Calculated properties

r2SCAN predicts that the (110) surface of Au3Ge2Si3P6 (I-43m) has an IP of 5.15 eV.
r2SCAN gives a (110) slab of ordered Cs2Ga0.5Al0.5Bi2 (P2_1/m, monoclinic) an IP of 3.18 eV.